Simulation summary

formula  symmetry  system  functional  result  lab value
AlBAsSb  R3m  at 4 GPa  DFT-r2SCAN  cell volume per atom 18.3 Å3/atom  -
PtCo3N  #221  +2% biaxial strain in the (001) plane  DFT-HSE06  electronic DOS in a window of about ±0.2 eV centered on the Fermi energy 0.215 states/eV per atom; degree of spin polarisation around E_F -58.02 %; maximum site-projected spin moment 2.124 μB; strain energy 4.397 meV/atom; mean biaxial stress (tension positive) 3.328 GPa  -
NiPt7  #225  +2% biaxial strain in the (001) plane, other dimensions held  r2SCAN+rVV10  electronic DOS in a window of about ±0.2 eV centered on the Fermi energy 1.398 states/eV per atom; degree of spin polarisation around E_F -34.05 %; maximum site-projected spin moment 1.160 μB; strain energy 19.78 meV/atom; mean biaxial stress (tension positive) 10.32 GPa  -
Mg2CdZnSe4  Cm  +1.6% biaxial strain in the (001) plane  DFT-r2SCAN  longest Zn–X distance (X = first-shell neighbor) 2.536 Å; perpendicular strain ε_⊥ along the (001) normal -1.789 %  -
V3NbC4  #47  -  DFT-PBEsol  bulk elastic modulus 320 GPa  -
CdPb3Te4  #47  -  SevenNet-l3i5 (machine-learned potential)  bulk elastic modulus 40 GPa  -
Sc2LaCu  P4mm  -  DFT-PBEsol  cell volume per atom 23.1 Å3/atom  -
AlHg2CuTe4  #121  -  DFT-r2SCAN  lowest zone-centre optic mode frequency (negative when imaginary) 32.62 cm-1  -
Cr5W3  #123  -  DFT-r2SCAN  formation enthalpy 0.22 eV atom⁻¹  -
CaF2  #225  +2% uniaxial strain along [110]  r2SCAN+D4  lowest zone-centre optic mode frequency (negative when imaginary) 245.4 cm-1; direction-averaged optical dielectric constant 2.190; orientationally averaged refractive index in the long-wavelength limit 1.480  unstrained CaF2 (Fm-3m): refractive index 1.4338 (polycrystal, at 589 nm, 297 K, hot-pressed, 99.998% dense, spectrometer); unstrained CaF2 (fluorite, Fm-3m): electronic permittivity 2.06 (above 10^12 Hz)
LaBr2Cl  #63  -  evGW0@r2SCAN  calculated band-gap energy 7.03 eV  -
In2ScYN4  #123  -  DFT-HSE06  calculated band-gap energy 0.95 eV  -
CdIn2GeSb4  I-42m  -  DFT (LDA)  calculated band-gap energy 0.00 eV  -
ScI3  #148  +3% biaxial strain in the (0001) plane  r2SCAN+D3(BJ)  lowest zone-centre optic mode frequency (negative when imaginary) 41.96 cm-1  -
Zn3CuCa2  #166  -  DFT-r2SCAN  basal-plane resistivity due to electron-phonon scattering at 300 K 15.27 uOhm cm; ρ_ph(300 K) along c 18.70 uOhm cm; electron-phonon coupling strength λ 0.443; 300 K electron mean free path 7.493 nm  -
YSc2InN4  I-4m2  -0.8% biaxial strain in the (001) plane  Hartree-Fock  calculated band-gap energy 8.44 eV  -